formula & space group & system & functional & remark & result \\
\hline
gallium zinc oxide (amorphous, 1 Ga per 1 Zn) & - & Zn atom (neighbours O at 1.87, 1.90 and 1.91 Å; nearest metal Ga at 3.03 Å; 2.11 Å from the defect) at an O vacancy (charge +1; the missing O was bonded to 1 Ga and 3 Zn; nearest metals Ga at 1.8 Å, Zn at 2.1 Å, Zn at 2.7 Å, Ga at 2.8 Å and Zn at 3.1 Å) & DFT-r2SCAN & a learned potential made the glass; this form is never the stable one in HSE06 & s contribution to the local spin moment in the PAW sphere 0.000 electrons; p-orbital spin population in the atom's PAW sphere 0.006 electrons; l = 2 spin population in the atom's PAW augmentation sphere 0.010 electrons \\
SiH4 on fluorinated alpha-Al2O3(0001) with 15.3 bridge-bonded F per nm² & - & adsorbed as the whole molecule, 0.73 per square nanometre & HSE06-D3//r²SCAN+rVV10 & not checked against measurements & binding energy to the surface (negative if bound) -0.23 eV \\
gas-phase ligand exchange Cu(acac)2 + AlH(CH3)2 → CuH(acac) + Al(acac)(CH3)2 & - & acac: acetylacetonate & ωB97X-D3(BJ) & - & transition-state entropy at 298 K and 1 bar (relative to the separated reactants, doublet path, step 1 of 2) -189.2 J/(mol K); zero-point contribution to the transition-state enthalpy (relative to the separated reactants, doublet path, step 1 of 2) 7.0 kJ/mol \\
amorphous 1:3:2 indium-gallium-zinc oxide & - & H atom (neighbours Ga at 1.69 Å (which has 3 O), In at 1.99 Å (4 O); nearest O at 2.69 and 2.77 Å) at an O vacancy holding two H (charge +2; as one H on metal and a hydroxyl; the missing O was bonded to 2 In, 1 Ga and 1 Zn; nearest metals Ga at 1.7 Å, In at 2.2 Å, Zn at 2.6 Å, In at 2.7 Å and Ga at 3.7 Å) & DFT-r2SCAN & such values missed their lab check, which had only other elements; a learned potential made the glass & ²H quadrupole coupling constant C_Q 0.062 MHz; asymmetry parameter η of the electric field gradient tensor 0.31 \\
Si0.5Ge0.5(100)-(2×1) with one H on each dimer atom, after exchanging 6.5 H per nm² for I & - & reaction H(surface) + 1/2 I2(g) → I(surface) + 1/2 H2(g), surface unit cell of 1.23 nm² & HSE06//r²SCAN+rVV10 & r2SCAN+rVV10 missed its lab check on metals; one random arrangement of the alloy & mean energy of reaction for building up this coverage from zero -0.64 eV \\
α-cristobalite SiO2(101) surface with 2.4 OSi(CH3)3 and 2.4 OH groups per nm² & - & O atom (in O2; bonded to O, and to Si of the surface) of reacted O2 (turned into CH3O2 (with CH3 from the slab, on Si)), coverage 0.61 × 10¹⁴ cm⁻² & HSE06 ΔSCF on r²SCAN+rVV10 geometries & its lab check passed, but had no case like this; one of several forms of this termination; other products may be lower; less sure, as electrons probably drifted into a level that the hole pulls down & O 1s XPS binding energy referred to the vacuum level of the surface before adsorption and calibrated to a single measured peak 538.03 eV; O 1s binding energy shift relative to the substrate peak 0.81 eV \\
perovskite phase of SrTiO3 & - & (111) film clamped to the lattice of BaSnO3, space group Cc, pseudocubic axes a ≤ b ≤ c & DFT-PBEsol & not checked against measurements; the cell is polar, so this may be a frozen ferroelectric's response; omits the quantum motion that keeps real SrTiO3 non-polar & polarization estimated from nominal ionic charges 42.1 μC cm⁻² \\
a shorted capacitor of tetragonal (P4mm) PbTiO3 (001) between V(001) electrodes & - & 17 cation planes thick, ending in PbO, bcc V strained to fit the film, abrupt single-domain model & r²SCAN+rVV10 & not checked against measurements; the electrode is strained by up to 7.9%; carriers spilled into the film in r2SCAN+rVV10, so barriers and fields reflect a pinned band edge, not the interface & internal electric field along the film normal (positive along the polarization) 0.3 MV/cm \\
amorphous SiBCN with 8 at.% H (Si28B24N54C8H10 model) & - & reaction Si-N + H2O → Si-OH + H-N of one molecule with one Si-N bond, for a single Si–N bond of 1.72 Å chosen as representative, the attacked Si having 3 N and 1 C nearest neighbours and the leaving N having 1 B and 2 Si, at 108° and 117° to the bond & r²SCAN+rVV10 & barely checked against measurements; the glass is a bond-switching model; other bonds change too; this glass's gap and easiest reactions may be those of defects; probably about 0.2 eV too low, to judge by coupled cluster on molecules; the attacked bond doesn't fully break & energy of the activated complex relative to the free gas and the bare glass 3.19 eV \\
bare Co(0001) slab & - & reaction [C2H3O2]* + HfCl4 → Cl* + [C2H3O2]HfCl3* at a full inhibitor layer of acetic acid (bound by AcOH → C2H3O2* + ½ H2; 6.8 per nm²), 1.47 nm² surface unit cell & optB88-vdW//r²SCAN+rVV10 & not checked against measurements & reaction energy to the adsorbed products, relative to the separated reactants -1.30 eV \\
bare monoclinic ZrO2(-111) & - & Hf atom (in Cl3Hf; bonded to 3 Cl, and to 2 O of the surface) of the adsorbed product of the step HfCl4 → HfCl3* + Cl*, coverage 0.75 per nm² & PBEsol ΔSCF on r²SCAN+rVV10 geometries & not checked against measurements; the product may have lower forms; less sure for a transition metal in a compound & XPS chemical shift of Hf 4f7/2 vs. Hf bonded to 4 Cl in HfCl4(g) -2.15 eV \\
rutile TiO2 with 2 Al for Ti and 1 O vacancy in 16 formula units & - & lowest arrangement found, (001) film at +2% biaxial strain, space group Cm & DFT (LDA) & not checked against measurements; the rutile cell can't hold a distortion that may lower it & strain energy with respect to the stress-free structure 24.9 meV per formula unit; avg. in-plane stress (tensile +, compressive −) 6.3 GPa \\
gaseous NbCl5⁻ & - & doublet, anion of: niobium pentachloride & ωB97X-D3(BJ) & - & Hirshfeld charge q(Nb) 0.56 e; lowest Cl Hirshfeld atomic charge -0.37 e; highest net charge on an individual chlorine atom from Hirshfeld population analysis -0.25 e; Hirshfeld ρs(Nb) 0.81; lowest Hirshfeld spin population among the chlorine atoms 0.00; maximum Hirshfeld atomic spin population for Cl 0.06 \\
amorphous HfO2 surface with an OH density of 6.7 nm⁻² & - & reaction [C4H9S]* + Ru(tmm)(CO)3 → [C4H9S]Ru(tmm)(CO)2* + CO (Ru(tmm)(CO)3 = tricarbonyl(trimethylenemethane)ruthenium) at a full inhibitor layer of butanethiol (bound by BuSH + OH* → C4H9S* + H2O; 3.3 per nm²), surface cell area 1.19 nm², p = 10 Pa & transition-state theory on rev-vdW-DF2//r²SCAN+rVV10 & not checked against measurements; an unconfirmed saddle; one patch of a glass that a learned potential made; with estimated vibrations & Arrhenius activation energy of the surface reaction starting from the adsorbed state at 250 °C 1.64 eV; log k (base 10, k in s⁻¹) for the surface reaction from the adsorbed state at 250 °C -2.1; common logarithm of the rate coefficient for the reverse process (per second) at 250 °C 6.5; log10 of the reactive sticking probability at 250 °C -15.4 \\
gaseous CCl3I & - & name: trichloroiodomethane & binary-encounter-Bethe (BEB) theory on Hartree-Fock orbitals with an ωB97M-V threshold & not checked against measurements & Maxwell-averaged electron ionisation rate coefficient ⟨σv⟩ at Te = 2 eV 4.9e-16 m³/s; Maxwell-averaged electron ionisation rate coefficient ⟨σv⟩ at Te = 3 eV 3.9e-15 m³/s; Maxwell-averaged electron ionisation rate coefficient ⟨σv⟩ at Te = 5 eV 2.4e-14 m³/s; Maxwell-averaged electron ionisation rate coefficient ⟨σv⟩ at Te = 10 eV 1.2e-13 m³/s \\
amorphous In-Zn oxide (In:Zn = 1:2) & - & O atom (bonded to 1 In and 3 Zn; 3.72 Å from the defect) at an O vacancy (charge 0; the missing O was bonded to 3 In and 1 Zn; nearest metals In at 1.2 Å, Zn at 2.1 Å, In at 2.3 Å, In at 3.1 Å and In at 3.2 Å) & DFT-r2SCAN & not checked against measurements; a learned potential made the glass; the structure isn't a minimum in HSE06; with the core hole its sign may differ & initial-state O 1s core-level binding energy shift relative to the O average in the defect-free film 0.22 eV; initial-state contribution to the O 1s binding energy shift, referenced to the same atom with no defect present 0.07 eV \\
an O vacancy with added H near the interface of amorphous Al2O3 on amorphous SiO2 & - & 0.6 Å into the amorphous Al2O3 from interface 1 & TASK & one site in one model; shallow levels aren't counted; the passivant doesn't stay bonded at the defect; includes a wider rearrangement of the stack; its depth differs with its charge & most stable defect charge state with the Fermi energy at the amorphous Al2O3 valence-band edge 3 e; stable charge state at the CBM of amorphous Al2O3 -1 e \\
surface V_Hf on HfSi(001) (FeB prototype, Hf/Si termination) & - & bulk-truncated surface, most stable termination & RPBE + transition-state theory with r²SCAN vibrations & the same calculation in r2SCAN missed its lab check on pure metals' adatoms; this ideal face wouldn't be stable in equilibrium & log10 of the defect diffusion coefficient along [010] in cm²/s at 300 °C -16.7; log10 of the surface diffusion coefficient for mass transport times layer thickness, δD_s in cm³/s, at 100 °C along [010] for the stoichiometric crystal -40.5; log10 of the surface diffusion coefficient for mass transport times layer thickness, δD_s in cm³/s, at 300 °C along [010] for the stoichiometric crystal -29.6; log10 of the surface diffusion coefficient for mass transport times layer thickness, δD_s in cm³/s, at 400 °C along [010] for the stoichiometric crystal -26.6 \\
SiH2Br2 adsorbed on the Mo (110) facet & - & - & detailed balance with unit sticking on RPBE//rev-vdW-DF2 & the same calculation in rev-vdW-DF2 missed its lab check on binding energies; some starts fell apart, so it may be short-lived & lg(k_des/s⁻¹) at T = 200 °C -0.5; lg(k_des/s⁻¹) at T = 300 °C 2.5; lg(k_des/s⁻¹) at T = 400 °C 4.5 \\
La-substituted m-phase ZrO2 (P21/c) with a La cation fraction of 6.25% and a compensating O-vacancy fraction of 1.56% & - & on a (001) polar-phase template at -2% epitaxial strain, in its own energetically favored orientation, one Zr30La2O63 quasirandom configuration & r²SCAN+rVV10 & - & density ρ 6.055 g cm⁻³; effective infrared-active mode frequency 351 cm^-1 \\
magnesium monoxide & - & Zn-on-Mg substitution & r²SCAN with HSE06 band edges & - & highest stable charge state 1 e; lower end of the stable charge-state range 0.00 e \\
aluminium nitride & P6_3mc, No. 186 & N knock-on, wurtzite lattice, 4 Al nearest neighbours, simulation cell of 192 atoms at 0 K, initial velocity at roughly 3° to [000-1] and 3° to the direction towards a bonded neighbour, along a line passing 0.1 Å from the Al atom 1.9 Å in front & r²SCAN molecular dynamics & - & maximum kinetic energy of any atom other than the PKA at a recoil energy of 35.7 eV 23.9 eV; maximum kinetic energy of any atom other than the PKA at a recoil energy of 42.8 eV 29.6 eV; maximum kinetic energy of any atom other than the PKA at a recoil energy of 51.4 eV 36.4 eV; maximum kinetic energy of any atom other than the PKA at a recoil energy of 61.6 eV 44.6 eV; maximum kinetic energy of any atom other than the PKA at a recoil energy of 74 eV 54.7 eV; maximum kinetic energy of any atom other than the PKA at a recoil energy of 88.7 eV 66.8 eV \\
TiSi2 & Fddd & dissolved Ni, rich limits set by the pure elements or spontaneous vacancies, ignoring other compounds & PBEsol on r²SCAN geometries & the same calculation in r2SCAN missed its lab check & equilibrium activation energy Q for diffusion via Si vacancies in the Ti-rich limit, measured from its lowest-energy site 2.31 eV; activation energy for Si-vacancy-mediated diffusion at equilibrium under Si-rich conditions, referenced to the most stable site 4.58 eV \\
diamond-cubic Ge & Fd-3m & interstitial Ge, net spin 0 μB at charge +2 and 1 μB at charge +1 & DFT-r2SCAN & one charge is never the lowest (negative U); one charge would lose its carrier to a band; from an extrapolated curve; such values missed their lab check & energy released on relaxing charge state +1 from the equilibrium geometry of charge state +2 to its own 0.44 eV \\
slab model of the orthorhombic Pca21 Hf0.5Zr0.5O2 (001) surface (free-standing, 6 cation layers) & - & polar along c, alternating Hf/Zr cation planes, 26 Å² surface cell with 1 HCl added per face, faces named after the polarization direction as cut & r²SCAN+rVV10 & not checked against measurements; the film left that phase as it relaxed, and what it became depends on the search & mean bond length of Cl bound to 1 cation (at the polarization's positive face) 2.47 Å; mean Bader charge of Cl bound to 1 cation (at the polarization's positive face) -0.65 e; ⟨dM–O⟩ for μ_2-O at the positive polar surface 1.94 angstrom; average Bader charge of 2-fold coordinated O on the positive polar surface -1.18 e; ⟨dM–O⟩ for μ_4-O at the positive polar surface 2.20 angstrom; average Bader charge of 4-fold coordinated O on the positive polar surface -1.37 e \\
amorphous In-Ga oxide (In:Ga = 3:1) & - & O atom (bonded to 3 In and 1 Ga; to 2 In and 1 Ga without the defect; 2.71 Å from the defect) at interstitial H (charge -1; as H on metal; nearest metals Ga at 1.5 Å, In at 2.3 Å, In at 2.5 Å, In at 3.3 Å and Ga at 3.4 Å) & DFT-r2SCAN & not checked against measurements; a learned potential made the glass; usually not the lowest form at this charge; includes a lasting rearrangement of the glass; without the cell's charged background, about 0.2 eV higher per unit of positive charge; with the core hole its sign may differ & initial-state O 1s core-level binding energy shift relative to the O average in the defect-free film -0.56 eV; initial-state contribution to the O 1s binding energy shift, referenced to the same atom with no defect present 0.44 eV \\
indium zinc oxide (amorphous, 2 In per 1 Zn) & - & O atom (bonded to 1 In and 3 Zn; 3.61 Å from the defect) at an O vacancy holding two H (charge +2; as one H on metal and a hydroxyl; the missing O was bonded to 2 In and 2 Zn; nearest metals In at 2.0 Å, Zn at 2.1 Å, In at 2.7 Å, Zn at 3.3 Å and Zn at 3.4 Å) & DFT-r2SCAN & such values missed their lab check; a learned potential made the glass & C_Q (e²qQ/h) of ¹⁷O 2.58 MHz; asymmetry parameter η of the electric field gradient tensor 0.89 \\
bare Ru(0001) slab & - & reaction Ru(EtCp)(dmpd) → C14H19Ru* + H* (by C-H scission; Ru(EtCp)(dmpd) = (2,4-dimethylpentadienyl)(ethylcyclopentadienyl)ruthenium) at a full inhibitor layer of (dimethylamino)trimethylsilane (bound by SiMe3(NMe2) → SiC5H14N* + ½ H2; 1.9 per nm²), less one molecule per cell,, surface cell area 1.57 nm², p = 10 Pa & transition-state theory on r²SCAN+rVV10 & not checked against measurements; an unconfirmed saddle; with estimated vibrations & common logarithm of the rate coefficient for the reverse process (per second) at 250 °C 4.9; log10 of the reactive sticking probability at 250 °C 0.0 \\
gas-phase reaction MnEt(CO)5 → MnEt(CO)4 + CO & - & - & a collision-limit estimate on PBE0-D3(BJ) & not checked against measurements & common logarithm of an upper bound on the high-pressure-limit rate constant in s⁻¹ at 200 °C 6.2; common logarithm of an upper bound on the high-pressure-limit rate constant in s⁻¹ at 300 °C 8.1; common logarithm of an upper bound on the high-pressure-limit rate constant in s⁻¹ at 400 °C 9.5 \\
ZrC & Fm-3m & Ru on C's site, rich limits set by the pure elements or spontaneous vacancies, ignoring other compounds & optB86b-vdW on r²SCAN geometries & not checked against measurements & E_sol(Ru), Zr-rich, μ_Ru = E_bulk(Ru) 5.10 eV; E_sol(Ru), C-rich, μ_Ru = E_bulk(Ru) 6.29 eV \\
h-boron nitride & - & H interstitial, at the measured lattice, charge 0, spin 1/2, about C3v symmetry, nucleus: H with 1 B at 1.37 Å, part of the defect and with the most spin & DFT-HSE06 & this charge is never the stable one & smallest-magnitude principal value of the ¹H hyperfine tensor 958 MHz; median-magnitude eigenvalue of A(¹H) 958 MHz; ¹H A-tensor principal component of greatest magnitude 980 MHz \\
titanium(III) nitride & - & defect pair of a missing N atom and a S-on-N substitution, at the global minimum of its migration energy profile & DFT-PBEsol & a rival form or path lies close; not checked against measurements & Ω_rel 10.3 Å^3 \\